crystal  symmetry  case  theory  remark  result
CaZnAsCl  R-3m  sheet, 1 layer  r2SCAN+D4  -  hole eff. mass (directional harmonic avg.) 0.231 m_e
Cd2SiGePAs3  P1  -  DFT-r2SCAN  -  hole eff. mass (directional harmonic avg.) 0.147 m_e; polycrystalline shear modulus in the Voigt-Reuss-Hill approximation 34.55 GPa; Hill-averaged Young's modulus 88.65 GPa; alloy formation enthalpy from the C2 parent compounds Cd₂Si₂PAs₃ and Cd₂Ge₂PAs₃ -0.170 meV per atom; Poisson's ratio νH in the Hill approximation 0.283; vL (polycrystal) 4.755 km s⁻¹
K₂LaO₆At  Fm-3m  -  DFT-PBEsol  doubtful  hole eff. mass (directional harmonic avg.) 2.154 m_e
Ba₂SrCaP₂O  Immm  -  DFT-r2SCAN  -  hole eff. mass (directional harmonic avg.) 0.329 m_e; polycrystalline shear modulus in the Voigt-Reuss-Hill approximation 33.29 GPa; Hill-averaged Young's modulus 82.29 GPa; alloy formation enthalpy from the I4/mmm parent compounds Ba₂Sr₂P₂O and Ba₂Ca₂P₂O 11.79 meV per atom; Poisson's ratio νH in the Hill approximation 0.236; vL (polycrystal) 4.797 km s⁻¹